Y$_{2}$AuCuSb$_{4}$ [P$\bar{4}$m2, No. 115], neutral antisite Y on the Cu sublattice, cell size N$_{atoms}$ = 32
functional: DFT (PBEsol)
density of states within about 0.4 eV of the Fermi level: 0.270 states/eV per atom

HfZrTiN3 [P3m1], W substituting for Hf, 1 in 4
functional: r2SCAN meta-GGA
density of states within about 0.4 eV of the Fermi level: 0.362 states/eV per atom

ScTaMo4 [F-43m], Zr substituting for Sc, 1 in 4
functional: WC
density of states within about 0.4 eV of the Fermi level: 0.589 states/eV per atom

Mo$_{6}$IrPt [Pm$\bar{3}$, No. 200], Pt-site Ni, 1 in every 4 substituted
functional: AM05
remark: doubtful: the average over energy may be far from the value at the Fermi level itself, and can even change the other way
density of states within about 0.4 eV of the Fermi level: 1.095 states/eV per atom

delta-Pd$_{2}$Al$_{3}$ [P$\bar{3}$m1, No. 164]
functional: TPSS
density of states within about 0.4 eV of the Fermi level: 0.247 states/eV per atom

ordered W$_{0.5}$Mo$_{0.5}$N [P6$_{3}$/mmc, No. 194]
functional: DFT (PBE)
density of states within about 0.4 eV of the Fermi level: 0.402 states/eV per atom

white tin (Sn), Al on a lattice site, doped with 3.12% aluminum
functional: r2SCAN+rVV10
density of states within about 0.4 eV of the Fermi level: 0.472 states/eV per atom

In5GaN3As3 [P31m]
functional: DFT (PBE)
density of states within about 0.4 eV of the Fermi level: 0.217 states/eV per atom

CsCo$_{2}$As$_{2}$ [I4/mmm, No. 139]
functional: DFT (PBEsol)
density of states within about 0.4 eV of the Fermi level: 0.545 states/eV per atom

Ti$_{5}$Ga$_{4}$ [P6$_{3}$/mcm, No. 193], Ti-site Hf (14-fold site), doped with 10% hafnium
functional: DFT (PBE)
density of states within about 0.4 eV of the Fermi level: 1.021 states/eV per atom

Si$_{2}$CGe [Pmc2$_{1}$, No. 26]
functional: DFT-LDA
density of states within about 0.4 eV of the Fermi level: 0.099 states/eV per atom

cubic Laves phase CaPt$_{2}$, neutral B in an interstitial position, cell size N$_{atoms}$ = 24
functional: DFT (PBEsol)
density of states within about 0.4 eV of the Fermi level: 0.552 states/eV per atom

rock-salt ZrN [Fm-3m], neutral H interstitial, 32-atom cell
functional: revPBE
density of states within about 0.4 eV of the Fermi level: 0.316 states/eV per atom

PtSeTe [P3m1, No. 156], neutral antisite Pt on the Te sublattice, cell size N$_{atoms}$ = 27
functional: optB88-vdW
density of states within about 0.4 eV of the Fermi level: 0.313 states/eV per atom

Cr$_{3}$Ga [Pm$\bar{3}$n, No. 223], Ga-site Hg, doped with 25% mercury
functional: optB88-vdW
density of states within about 0.4 eV of the Fermi level: 0.793 states/eV per atom

CuC2N2S2 [P-1], neutral Cu vacancy, 28-atom cell
functional: DFT-LDA
density of states within about 0.4 eV of the Fermi level: 0.376 states/eV per atom